ωB97X-D3(BJ) run on transition state of the gas-phase addition MoO2(acac)2 + BCl3 → MoO(BCl2O)(acac)2Cl, singlet path, step 1 of 2; acac: acetylacetonate finished: scissile B–Cl bond distance = 1.94 Å, Mayer bond order of the reaction's scissile B–Cl bond = 0.76, Mo–Cl separation for the bond created by the reaction = 2.77 Å, molybdenum-chlorine bond order from Mayer analysis for the bond that the reaction forms = 0.57, B–O separation for the bond created by the reaction = 1.45 Å, boron-oxygen bond order from Mayer analysis for the bond that the reaction forms = 0.95
ωB97X-D3(BJ) run on the reactant complex of the gas-phase ligand exchange MoH2(O)Cl2 + BH3 → MoH3(O)Cl + BH2Cl, singlet finished: B–Cl separation for the bond created by the reaction = 3.45 Å, boron-chlorine bond order from Mayer analysis for the bond that the reaction forms = 0.00
ωB97X-D3(BJ) run on intermediate species in the vapor-phase ligand exchange of WH(O)2Cl with BH3 producing WH2(O)2 and BH2Cl, singlet spin state, old bonds retained alongside the new finished: B–Cl separation for the bond created by the reaction = 1.97 Å, boron-chlorine bond order from Mayer analysis for the bond that the reaction forms = 0.73
ωB97X-D3(BJ) run on TS for the homogeneous vapor-phase exchange of ligands that converts ZrCl4 and BBr3 into ZrBrCl3 and BBr2Cl, spin multiplicity 1, reaction step 1/2 finished: B–Cl separation for the bond created by the reaction = 2.44 Å, boron-chlorine bond order from Mayer analysis for the bond that the reaction forms = 0.32
ωB97X-D3(BJ) run on TS for the homogeneous vapor-phase exchange of ligands that converts BCl2CH2CH3 and Zn(C2H5)2 into BCl(CH2CH3)2 and Zn(C2H5)Cl, via the spin-singlet route finished: distance between the B and Cl atoms of the bond being broken = 1.81 Å, B–Cl Mayer BO (bond being broken) = 1.14, distance between the Zn and C atoms of the bond being broken = 2.01 Å, Zn–C Mayer BO (bond being broken) = 0.80, B···C separation in the nascent bond = 2.44 Å, MBO(B···C) for the bond being formed = 0.20